DFT-HSE06 predicts that CoPtZn₂ (1 1 0) [Fm-3m] (10.4 Å thick film) has a net magnetic moment of 0.43 μB per atom.
DFT-PBEsol predicts that plutonium monobismuthide (1 1 0) [Fm-3m] (13.4 Å thick film) (remark: not the ground state) has a net magnetic moment of 2.58 μB per atom.
DFT-PBEsol gives FeCoPd₂Ni₅ [Cm] a net magnetic moment of 0.94 μB per atom.
PBEsol+SOC predicts that a slab model of the (001) surface of cerium(III) sulfide (thickness ~8 Å, Te replacing the outermost S atoms) has a net magnetic moment of 0.34 μB per atom.
DFT-PBEsol predicts that the (110) surface of ScFeAl2 [P4/mmm] (4.1 Å film) has a net magnetic moment of 0.47 μB per atom.
DFT-PBEsol gives Fe₅Al₄Si (1 1 0) [P4/mmm] (6.0 Å thick film) a net magnetic moment of 0.67 μB per atom.
DFT-PBEsol predicts that CrTaC₂ (1 1 0) [P4/mmm] (8.6 Å thick film) (remark: doubtful) has a net magnetic moment of 0.39 μB per atom.
r²SCAN+rVV10 gives KCrSeTe [R3m] a net magnetic moment of 0.75 μB per atom.
vdW-DF2 gives Rb₂NiCl₅ (1 0 0) [I4mm] (17.6 Å thick film) a net magnetic moment of 0.12 μB per atom.
rVV10 gives a sheet of MnSnSe4 [P2/m] (1 layer) a net magnetic moment of 0.46 μB per atom.
DFT-HSE06 gives the (100) surface of Zr4NiS8 [C2/m] (12.5 Å film) a net magnetic moment of 0.09 μB per atom.
DFT (LDA) predicts that NpS [Fm-3m] has a net magnetic moment of 1.82 μB per atom.
DFT-PBEsol predicts that V₂CoNi₂Si₄ (11-20) [P3m1] (5.6 Å thick film) has a net magnetic moment of 0.14 μB per atom.
DFT (LDA) predicts that NiCu (0 0 1) [C2/m] (7.7 Å thick film) has a net magnetic moment of 0.10 μB per atom.
DFT-r2SCAN predicts that Fe₂PtNi (11-20) [R-3m] (7.8 Å thick film) has a net magnetic moment of 1.82 μB per atom.
DFT-HSE06 gives the (001) surface of VCr2Pt8 [Immm] (17.3 Å film) a net magnetic moment of 0.70 μB per atom.
DFT-PBEsol predicts that a slab model of the (010) surface of Co₂Ni₃As₂ (thickness ≈ 11 Å, indices referred to the ordered cell, Mn substituted for the outermost Co) has a net magnetic moment of 0.50 μB per atom.
B3LYP gives CaCu₃Si₃GeO₁₂ [R-3] a net magnetic moment of 0.15 μB per atom.
rVV10 predicts that uranium arsenide (0 0 1) [Fm-3m] (14.2 Å thick film) (remark: doubtful) has a net magnetic moment of 1.21 μB per atom.
DFT-PBEsol gives VMn₂Zn (1 1 0) [P4/mmm] (4.1 Å thick film) (remark: doubtful) a net magnetic moment of 0.88 μB per atom.
HISS predicts that Ta2CrS5Se [Cm] has a net magnetic moment of 0.22 μB per atom.
vdW-DF2 gives Rb₂Co₂NiS₄ (1 1 0) [Fmmm] (4.9 Å thick film) a net magnetic moment of 0.44 μB per atom.
rev-vdW-DF2 gives V5CrPd2 [P-4m2] (remark: doubtful) a net magnetic moment of 0.07 μB per atom.
HSE03 gives CoPd₂ (0 0 1) [C2/m] (17.8 Å thick film) (remark: doubtful: the cells may be in different spin or electronic states, so their differences needn't come from the stated change) a net magnetic moment of 0.94 μB per atom.